Simulation summary

elementary step SiH2I2* → SiH2I* + I* on the Si termination of NbSi2(10-12) at 16.3 nm⁻² F precoverage, A = 1.53 nm² | harmonic transition-state theory on RPBE//rev-vdW-DF2 (remark: the surface itself rearranges; the layer rearranges into a higher form than its reference, and a lower one may exist; an adsorbed state may be short-lived; the layer has a lower arrangement that the search missed; may include a further rebuilding of the surface; only an estimate, as no saddle converged) | log10 of the reverse rate constant in s⁻¹ at 300 °C, per site at unit coverages: 6.6
reaction TaCp2* → Ta(cyclo[CCHCHCHCH])(Cp)* + H* on N-terminated ε-TaN(10-11) | harmonic transition-state theory on RPBE//rev-vdW-DF2 (remark: an adsorbate's ring lies on the surface, and has nearly left its metal; the barrier may be too low, as DFT didn't follow the whole path; the barrier may be far too high, as the path may not begin at the reactant's lowest pose) | log10 of the reverse rate constant in s⁻¹ at 300 °C, per site at unit coverages: -1.6
bond-breaking step CH3CH2I* → CH3CHI* + H* on fluorine-precovered molybdenum (110), 10.7 F nm⁻², A = 1.12 nm² | harmonic transition-state theory on r2SCAN+rVV10//rev-vdW-DF2 (remark: the same calculation in rev-vdW-DF2 missed its lab check on clean surfaces' barriers; the layer rearranges into a higher form than its reference, and a lower one may exist; an adsorbed state may be short-lived; the layer has a lower arrangement that the search missed) | log10 of the reverse rate constant in s⁻¹ at 300 °C, per site at unit coverages: 2.6
dissociation NiCl2* → NiCl* + Cl* on the Ni-terminated δ-Ni2Si(100) surface (axis setting b < a < c) precovered with 22.9 Ni atoms per nm², A = 1.05 nm² | harmonic transition-state theory on rev-vdW-DF2 (remark: this method missed its lab check on clean surfaces' barriers; no saddle was found on the path) | log10 of the reverse rate constant in s⁻¹ at 300 °C, per site at unit coverages: 11.6 | log10 of the reactive uptake coefficient per gas-surface collision at T = 300 °C: 0.0